[HSE06] rhombohedral BaReF6 [R-3m], (11-20)-oriented surface, film 11.2 angstroms in thickness: calculated VBM–CBM gap = 3.6 eV
[HSE06] Ta3TiC4, (11-20) surface slab, ~8 Å thick ({110} of the parent cubic lattice), outermost Ta replaced by Nb: calculated VBM–CBM gap = 0.0 eV
[HSEsol] Mg5Zr2Ta2 [Immm]: calculated VBM–CBM gap = 0.0 eV
[SOGGA] La2NiGa6 [Fm-3m], (111) surface, 10.2 Å film: calculated VBM–CBM gap = 0.0 eV
[HSE06] Mg3Y3IrZn2 [P-62m], (10-10) surface, 18.5 Å film: calculated VBM–CBM gap = 0.0 eV
[optPBE-vdW] tetragonal NbSn2 [I4/mcm], (101)-oriented surface, film 6.5 angstroms in thickness: calculated VBM–CBM gap = 0.0 eV; vs lab value: bulk NbSn2 (Fddd): band gap 0 eV (a metal, no gap)
[r²SCAN] Hf2SiGe [P4/mmm]: calculated VBM–CBM gap = 0.0 eV
[HSE06+D3(BJ)] monoclinic ordered Hf0.5Zr0.5Br2Cl [C2]: calculated VBM–CBM gap = 0.4 eV
[HSE06] rhombohedral Ti2Au2C [R-3m]: calculated VBM–CBM gap = 0.0 eV
[BEEF-vdW] trigonal AlBPSb [P3m1]: calculated VBM–CBM gap = 0.8 eV
[sX-LDA] trigonal Ti6Al2O [P-3m1]: calculated VBM–CBM gap = 0.0 eV
[HISS] monoclinic Hf2VSnS8 [P2/m]: calculated VBM–CBM gap = 1.1 eV
[HSE06] tetragonal Ta3V2C5 [I4/mmm], (110)-oriented surface, film 6.5 angstroms in thickness: calculated VBM–CBM gap = 0.0 eV
[HSE06] monoclinic PtAg3 [C2/m]: calculated VBM–CBM gap = 0.0 eV
[HSE06] orthorhombic Pd4Ag3 [Immm]: calculated VBM–CBM gap = 0.0 eV
[HSE06] rhombohedral ordered Rb2S0.5Te0.5 [R-3m]: calculated VBM–CBM gap = 2.6 eV
[WC] cubic CaAlF6 [Fm-3m], (001)-oriented surface, film 4.0 angstroms in thickness: calculated VBM–CBM gap = 0.0 eV
[HSE06] trigonal Sr2PtSn6 [P-3m1], (0001)-oriented surface, film 6.0 angstroms in thickness: calculated VBM–CBM gap = 0.0 eV
[rVV10] monoclinic TiSbSe4 [C2/m], ultrathin sheet, layer count 2: calculated VBM–CBM gap = 0.0 eV
[LDA] orthorhombic ordered In0.4Ga0.6P0.2As0.8 [Imm2] (remark: doubtful: the gap is so narrow that the bands may be crossed or inverted): calculated VBM–CBM gap = 0.0 eV
[PBEsol] tetragonal Mg2Sn5 [P4/mbm]: calculated VBM–CBM gap = 0.0 eV
[HSE06] orthorhombic BaRu2Sb2 [Fmmm]: calculated VBM–CBM gap = 0.0 eV
[vdW-DF3-opt1] tetragonal PbSn2SSe2 [I4/mmm]: calculated VBM–CBM gap = 0.0 eV
[PBEsol] tetragonal SrFeB [P4/nmm], (100)-oriented surface, film 5.5 angstroms in thickness: calculated VBM–CBM gap = 0.0 eV
[HSE06] cubic IrSbTe [P213]: calculated VBM–CBM gap = 1.3 eV
[HSE06] Zn2InAl2, (100) surface slab, roughly 10 angstroms thick, using the ordered phase's crystallographic axes, outermost indium atoms replaced by magnesium: calculated VBM–CBM gap = 0.0 eV
[PBEsol] NbPtS2Se2 [Pm], sheet, 2 layers: calculated VBM–CBM gap = 0.0 eV
[PBEsol] tetragonal Ti3Zn2Ga [P4/mmm], (110)-oriented surface, film 4.0 angstroms in thickness: calculated VBM–CBM gap = 0.0 eV
[r²SCAN+D4] tetragonal Rb2TeO2F4 [I4/m], (101)-oriented surface, film 5.1 angstroms in thickness: calculated VBM–CBM gap = 4.3 eV
[HISS] hexagonal HfV6Ge6 [P6/mmm], (10-11)-oriented surface, film 3.9 angstroms in thickness: calculated VBM–CBM gap = 0.0 eV
[rev-vdW-DF2] orthorhombic Zr4Ni3PdBi4 [Fmm2]: calculated VBM–CBM gap = 0.0 eV
[HISS] ZrFe4Ge2 [P42/mnm]: calculated VBM–CBM gap = 0.0 eV